Within HSE06 ΔSCF on r2SCAN geometries, the (Cd_Ga + O_N) complex in wurtzite GaN (charge 0, atom: Cd with 3 N at 2.16 Å and 1 O at 2.28 Å, part of the defect) (remark: such values missed their lab check, which had only other elements) is found to have a Cd 3d core-level binding energy shift relative to substitutional Cd on the Ga site in charge state -1 of 0.85 eV.
Pd on Al's site in Al7BN8 in Cm (an ordered alloy, on the 4b site with 4 N neighbours at a mean 1.90 Å) was studied in DFT (r2SCAN), where its Bader charge of the Pd atom in charge state +3 equals 0.89 e, its Bader charge of the Pd atom in charge state +2 equals 0.73 e, its Bader charge of the Pd atom in charge state +1 equals 0.83 e, its Bader charge of the Pd atom in charge state 0 equals 0.64 e, its Bader charge of the Pd atom in charge state -2 equals 0.02 e and its Bader charge of the Pd atom in charge state -3 equals -0.49 e.
Within r2SCAN + T-matrix and Boltzmann transport, Sc_Al in corundum (Al2O3) (q = -1, S = 1/2, n_def = 1 × 10²⁰ cm⁻³, no scattering by free electrons or holes) (remark: this method missed its lab check on dopants that give free carriers; the defect's scattering is probably a little low; leaves out scattering by the defect's spin or reorientation) is found to have a mean phonon-defect scattering rate τ⁻¹ at a frequency of 2 THz of 0.34 ns⁻¹, a mean phonon-defect scattering rate τ⁻¹ at a frequency of 3 THz of 1.9 ns⁻¹, a mean phonon-defect scattering rate τ⁻¹ at a frequency of 4 THz of 7.8 ns⁻¹, a mean phonon-defect scattering rate τ⁻¹ at a frequency of 6 THz of 150 ns⁻¹, a mean phonon-defect scattering rate τ⁻¹ at a frequency of 8 THz of 100 ns⁻¹ and a mean phonon-defect scattering rate τ⁻¹ at a frequency of 12 THz of 130 ns⁻¹.
Within rev-vdW-DF2, the band of the O-H stretch of hydrogen-bonded OH bonded to Ga and In (one mode per cell) at the reacting site before the step O-H* + O-AlMe2* → (O)2AlMe* + CH4 (earlier: AlMe3 monomer binds at O-H and loses Me as CH4) on amorphous InGaZnO4 with a surface OH density of 6.9 nm⁻² (1.2 nm² supercell) (remark: not checked against measurements; one small patch, and a learned potential made the glass) is found to have an infrared band strength per cell for out-of-plane polarisation of 13 km/mol.
Within r2SCAN ΔSCF on r2SCAN+rVV10 geometries, a C atom (in C12H21O5Ti; bonded to 3 H and C; C-C 1.49 Å) of the adsorbed product of the step O-Ti(C5Me5)(OMe)2* + O3 → O-Ti(OMe)2(C5Me5O3)* (earlier: Ti(C5Me5)(OMe)3 binds at O-H and loses OMe as MeOH) on silanol-terminated SiO2 (α-cristobalite, (101) face) with 4.9 single ≡Si–OH sites per nm² (adsorbed at a surface density of 0.61 × 10¹⁴ per cm²) (remark: not checked against measurements; the product may have lower forms) is found to have a core-level C 1s binding-energy shift (relative to C bonded to 3 H and C in gaseous Ti(C5Me5)(OMe)3) of 0.76 eV, an initial-state part of the C 1s shift (relative to C bonded to 3 H and C in gaseous Ti(C5Me5)(OMe)3) of 1.30 eV and a final-state (screening) part of the C 1s shift (relative to C bonded to 3 H and C in gaseous Ti(C5Me5)(OMe)3) of -0.54 eV.
Within RPBE//rev-vdW-DF2, the decomposition of SiHCl3* to SiHCl2* + Cl* over silicon-terminated NbSi2(10-12) with preadsorbed bromine (6.5 atoms/nm²) (1.53 nm² surface supercell) (remark: not checked against measurements; the surface itself rearranges) is found to have an energy change of the surface reaction, each species adsorbed on its own of 1.82 eV.
Within PBEsol on r2SCAN geometries, Y_Ta in Ta5N6 in P6_3/mcm (lowest-energy inequivalent site) (remark: not checked against measurements) is found to have a dissolution energy of Y with elemental bulk Y and Ta as reference states of -1.09 eV.
Within RPBE on rescaled r2SCAN geometries, a freestanding 2.97-nm-thick (111)-oriented thin film of OsSi in Pm-3m (35-layer slab, Si-terminated on both sides) is found to have an electronic density of states at the Fermi energy, N(EF) of 0.187 states/(eV atom).
the reactant complex of the gas-phase ligand exchange Ta((CH3)3CN)(N(CH3)2)3 + SiH2Cl2 → TaH((CH3)3CN)(N(CH3)2)2 + SiHCl2N(CH3)2 (singlet state) was studied in ωB97M-V//ωB97X-D3(BJ) (remark: not checked against measurements), where its enthalpy relative to the separated reactants at 298 K equals -40.0 kJ/mol.
Within DFT (r2SCAN), Mo segregated to the Ir(111)/Ru(0001) coherent interface (energetically preferred site, coverage of one solute per 0.77 nm², surface cells matched 1:1, misorientation 0°, Ru in-plane strains 0.5% and 0.5%) (remark: an idealized interface, with no sites tried inside the Ru) is found to have a distance between the molybdenum solute and its closest iridium neighbor of 2.69 angstrom, a Bader partial charge of the Mo impurity atom of 1.21 e and a Voronoi cell volume of the Mo solute of 14.0 Å^3.
Within ωB97X-D3(BJ), an intermediate of the gas-phase protolysis Sc(Me-amd)Cp2 + HCl → ScCp2Cl + HMe-amd (singlet, whose only reacting bonds are the old Sc-N and the new H-N; HMe-amd: N,N'-dimethylacetamidine, Me-amd: N,N'-dimethylacetamidinate) is found to have a S_rel (298 K, 1 bar, separated reactants as zero) of -166.6 J/(mol K) and a Hirshfeld fragment charge (first reactant) of 0.45 e.
The etch step (*C)3Si• + BCl3(g) → (*C)3SiCl + BCl2(g) (the dangling bond taking Cl from BCl3) on SiC (4H polytype, (0001) surface, each top Si singly H-terminated) (0.98 nm² supercell) was studied in rev-vdW-DF2//r2SCAN+rVV10 (remark: not checked against measurements; on the hexagonally stacked one of this polytype's two terraces), where its energy of adsorption before reaction (negative = favourable) equals -0.31 eV, its energy of reaction for infinitely separated reactants and products equals 0.30 eV, its relative energy of the adsorbed product state (separated reactants = 0) equals 0.05 eV and its desorption energy of the gas-phase product equals 0.25 eV.
Within RPBE//rev-vdW-DF2, the reaction SiH3Cl* → SiH3* + Cl* on Co/Si-terminated CoSi(100) precovered with 3.4 CH2CHCH2 per nm² (1.17 nm² cell) (remark: the layer rearranges into a higher form than its reference, and a lower one may exist) is found to have a reverse reaction barrier with respect to separately adsorbed products of 1.08 eV, an energy of the activated complex relative to the reactant in the gas phase of 1.33 eV and a change in transition-state energy from the clean surface, with both energies relative to the gas of 1.68 eV.
Within PBEsol ΔSCF on HSE06 geometries, a Ga atom (bonded to 1 H at 1.54 Å and 3 N at 1.96 to 2.01 Å; bonded to the added H; 0.7 Å into the GaN from the interface) at an N vacancy with added 2 H (charge +1; 0.3 Å into the amorphous SiO2 from the interface) in a stack of SiO2 on (1-100)-oriented GaN (remark: atoms' shifts narrowly missed their lab check; one small model of the interface; atoms move off their sites; a lower structure may be missing) is found to have a Ga 2p core-level shift relative to the same atom in the defect-free structure of 0.07 eV, an initial-state term of ΔEB(Ga 2p) relative to the same atom in the defect-free model of 0.29 eV and a ΔEB^final(Ga 2p), screening term only, vs. the same atom without the defect of -0.22 eV.
Within DFT (r2SCAN), an O atom (bonded to 4 In; 3.22 Å from the defect) at an O vacancy (charge +2; the missing O was bonded to 3 In; nearest metals In at 2.3 Å, In at 2.5 Å, In at 3.2 Å, In at 3.6 Å and In at 3.7 Å) in amorphous In-Zn mixed oxide with a molar In-to-Zn ratio of 5:1 (remark: not checked against measurements; a learned potential made the glass; includes a lasting rearrangement of the glass; without the cell's charged background, about 0.2 eV higher per unit of positive charge; with the core hole its sign may differ) is found to have an initial-state contribution to the O 1s binding energy shift from the average over O atoms in the defect-free film of -0.21 eV and an initial-state O 1s core-level binding energy shift relative to the same atom in the defect-free structure of 0.01 eV.
The (Zr_Hf + V_O) complex in monoclinic HfO2 in P2_1/c (charge -1, spin 1/2, on the O site with 4 Hf at a mean 2.20 Å, about C1 symmetry, nucleus: Hf with 6 O at 2.05 to 2.25 Å, 3.36 Å from the atom with the most spin) was studied in r2SCAN on HSE06 geometries (remark: hardly checked against measurements for such a metal; the orbital term is left out, and may be large; the isotropic part lacks core polarization), where its isotropic hyperfine coupling constant of ¹⁷⁷Hf equals 43.8 MHz and its ¹⁷⁷Hf dipolar HFC A_dip (A∥ = A_iso + 2A_dip) equals 4.08 MHz.